- rhombohedral NaScS2 (space group No. 166): PET-MAD-S 1.6+D3(BJ) (machine-learned potential) E_form -2.14 eV/atom
- monoclinic Ta2PdS4Se2 (space group No. 12): SCAN+rVV10 cell volume per atom 20.4 Å3/atom
- InGa2AlAs4 (space group I-4): DFT-r2SCAN E_form -0.48 eV/atom
- tetragonal LaSc4 (space group No. 87): vdW-DF-C09 E_form 0.07 eV/atom